* Cu5Sn2S7 (C2), (001) surface, ending in Cu over S: r2SCAN meta-GGA work function Φ 4.95 eV
* Na3LiP2O7 (C2221), (0 0 1) surface plane, terminated by a half layer of Na, with O beneath, from the bulk band edges: r2SCAN meta-GGA EA 0.50 eV